Computed values

| Formula | Space group | Case | Functional | Remark | Formation energy [eV/atom] |
|---|---|---|---|---|---|
| TiV2Nb2Cr2 | C2/m | - | LDA | doubtful: it includes the strain energy of another functional's geometry | 0.1 |
| tetragonal CrLuO$_4$ | I4$_1$/amd, No. 141 | - | PBEsol | - | -2.6 |
| monoclinic Bi$_7$P$_6$SbSe$_2$ | Cm, No. 8 | - | HSE06 | - | 0.1 |
| MnFe6Pt2Ni | P4mm | - | WC | doubtful: it includes the strain energy of another functional's geometry | 0.0 |
| orthorhombic BiSc$_5$Se$_4$ | Immm, No. 71 | - | PBEsol | - | -1.5 |
| In2Ga4Te3S3 | Cm | sheet, 1 layer | rVV10 | - | -0.4 |
| monoclinic Cs$_3$HoSe$_6$Y$_2$ | C2/m, No. 12 | - | r²SCAN | doubtful: it includes the strain energy of another functional's geometry | -2.0 |
| monoclinic La$_6$S$_2$SbTe$_3$ | C2/m, No. 12 | - | WC | doubtful: it includes the strain energy of another functional's geometry | -1.8 |
| tetragonal AlPd$_2$SbZr$_2$ | I$\bar{4}$2d, No. 122 | - | r²SCAN | - | -0.9 |
| rhombohedral AlAu$_4$MgZn$_2$ | R$\bar{3}$m, No. 166 | - | HSE06 | doubtful: it includes the strain energy of another functional's geometry | -0.4 |
| hexagonal AuBaSn | P6$_3$/mmc, No. 194 | - | MACE-MPA-0 (machine-learned potential) | - | -0.7 |
| monoclinic NdS$_6$Y$_3$ | P2$_1$/m, No. 11 | - | MACE-MPA-0+D3(BJ) (machine-learned potential) | - | -2.3 |
| ReMo<sub>4</sub>S<sub>9</sub>Te | Cm | - | LDA | doubtful: it includes the strain energy of another functional's geometry | -0.9 |
| MoRhP | Pnma | - | SevenNet-0 (machine-learned potential) | - | -0.7 |
| monoclinic As$_4$Ca$_2$In$_2$Sr | C2/m, No. 12 | - | PET-OMat-S (machine-learned potential) | - | -0.8 |
| monoclinic AuGeRhS$_3$Se | C2/m, No. 12 | - | HSE06 | - | -0.4 |
| monoclinic PSe$_2$SiY$_4$ | P2/m, No. 10 | - | LDA | doubtful: it includes the strain energy of another functional's geometry | -1.6 |
| Mo2STe3 | C2/m | - | HSE06 | doubtful: it includes the strain energy of another functional's geometry | -0.5 |
| orthorhombic CuSn$_4$ | Ccce, No. 68 | - | HSE06 | - | 0.1 |
| monoclinic MoS$_4$V | C2/m, No. 12 | two-dimensional (2D) nanosheet, 1-layer-thick film | r2SCAN+D3(BJ) | - | -1.0 |
| orthorhombic LaNiPtScZn$_4$ | Amm2, No. 38 | - | LDA | doubtful: it includes the strain energy of another functional's geometry | -0.5 |
| orthorhombic As$_4$MgSi$_2$Zn | Ama2, No. 40 | - | r²SCAN | - | -0.2 |
| rhombohedral AlAu$_4$Mg$_2$Sr | R$\bar{3}$m, No. 166 | - | r²SCAN | - | -0.6 |
| monoclinic La$_5$NO$_2$S$_4$ | C2/m, No. 12 | - | SevenNet-0 (machine-learned potential) | - | -2.5 |
| La2YLu3O9 | P3m1 | - | PBEsol | - | -3.5 |
| HfTe4 | P4/mcc | - | HSE06 | doubtful: it includes the strain energy of another functional's geometry | -0.6 |
| monoclinic Cu$_2$HfSSe$_2$ | C2/m, No. 12 | - | HSE06 | - | -1.0 |
| HfZrVTe6 | R3 | - | r2SCAN+D3(BJ) | - | -0.8 |
| tetragonal Cl$_4$KTl | I4$_1$/a, No. 88 | - | PET-OMAD-S (machine-learned potential) | - | -1.2 |
| orthorhombic BiSc$_3$Te$_3$Y | Amm2, No. 38 | - | LAK | doubtful: it includes the strain energy of another functional's geometry | -1.0 |
| BaMgCu | P4/nmm | - | r2SCAN-L | doubtful: it includes the strain energy of another functional's geometry | -0.1 |
| Mn3Au4 | I4/mmm | - | GAM | not the ground state; doubtful: it includes the strain energy of another functional's geometry | 0.0 |